According to r2SCAN+rVV10, AlSiTe in #166 has a density of 3.73 g/cm³, an energy above competing phases of 2 meV/atom and a cohesive energy of 3.98 eV/atom.
At the r²SCAN level, Ti3Si4Se in #119 shows a mean surface energy of the equilibrium shape of 0.46 J/m², a share of the equilibrium shape on its main form of face of 80 %, a flatness of the equilibrium shape of 7.98, an elongation of the equilibrium shape of 1, a sphericity of the equilibrium shape of 0.50 and a formation energy of a 5 nm particle of -0.643 eV per atom.
According to r²SCAN, the Ac3Os4Ge13(001) surface in #119 (remark: perhaps lowered by a distortion) has a surface energy of 0.9 J/m².
At the r²SCAN level, Mn11Pd21 in #123 shows a density of 9.92 g/cm³, an energy above competing phases of 22 meV/atom, a cohesive energy of 4.24 eV/atom and a states at Fermi level of 0.45 per eV per atom.
According to r2SCAN+U, CaFe15InSi15O48 in P1 has a shear modulus of 43 GPa and a Young's modulus of 112 GPa.
According to r2SCAN+rVV10, the RbTcO4(001) surface in #60 has a surface energy of 0.2 J/m².
According to r²SCAN, the NdAcON(001) surface in #123 has a surface energy of 0.8 J/m².
At the r²SCAN level, the Ag2MgSn3Se2S6(01-15) surface in #166 (remark: may be polar) shows a surface energy of 0.5 J/m².
At the r²SCAN level, TaIr5Zn2 in I4/mmm shows a magnetic moment of 0.0 μB per atom.
At the r²SCAN level, HfTiW2C4 in #164 shows a volume of 11 Å³ per atom.
According to RPA, on RPBE's structures, the Ti3TaC4(100) surface in #221 (sites: 1) has an adsorption energy of H in the RPA of -0.25 eV.
At the r²SCAN level, kappa-Co3AlC in #221 shows a largest atomic moment of 0.99 μB, a magnetisation of 0.65 T, a size of the spin polarisation at Fermi level of 5 % and a lead of parallel spins over the best other order of 19.3 meV per magnetic atom.